LaYIn₂Sc₄Te₄ [I4mm, no. 107] by AM05 (remark: doubtful: the cell and its end members may not have kept one structure) → formation energy referenced to the P4mm phases of YInSc₂Te₂ and LaInSc₂Te₂ 2.642 meV atom⁻¹